r²SCAN run on antifluorite potassium oxide, neutral interstitial copper, periodic cell with 48 atoms finished: net spin magnetization integrated over the cell = 1 μ_B, largest atomic spin magnetic moment = 0.136 μ_B
GGA-PBEsol run on Cu2InGaO4 in P-3m1, No. 164, platinum at the copper position, 1 in every 8 substituted finished: net spin magnetization integrated over the cell = 0.969 μ_B, largest atomic spin magnetic moment = 0.349 μ_B